DFT results

When Mg$_4$AlNbO$_8$ [No. 82] is calculated with MACE-MPA-0+D3(BJ) (machine-learned potential), the compression modulus is 86 GPa.

We ran PET-OMat-S (machine-learned potential) on Ti$_4$Cr$_2$CN [No. 164] and found that its compression modulus is 179 GPa.

We ran PET-OMat-S (machine-learned potential) on HgMgSeTe [No. 123] and found that its compression modulus is 51 GPa.

When Cd$_2$Mn$_2$O$_7$ [No. 227] is calculated with MACE-MPA-0 (machine-learned potential), the compression modulus is 129 GPa.

When Pb$_3$Ge$_5$ [No. 6] is calculated with PET-OMat-S (machine-learned potential), the compression modulus is 41 GPa.

We ran SevenNet-0 (machine-learned potential) on Ge$_2$SSe$_3$ [No. 5] and found that its compression modulus is 15 GPa.

We ran r²SCAN on InAlBi$_2$ [No. 38] and found that its compression modulus is 42 GPa.

When rock-salt germanium(II) sulfide [No. 225] is calculated with rev-vdW-DF2, the compression modulus is 64 GPa. In experiments on GeS (alpha-SnS type, Pnma), the bulk modulus is 40.7 GPa.